Simulation summary

formula & space group & case & theory & result \\
\hline
BiLi$_{2}$AsF$_{12}$ & P-1, #2 & -0.8% biaxial strain in the (001) plane & GGA-PBE & volume 14 A^3/atom \\
BC8 tin & - & at 2.5 GPa & GGA-PBEsol & density of states within about 0.2 eV of the Fermi energy 0.285 states/eV per atom \\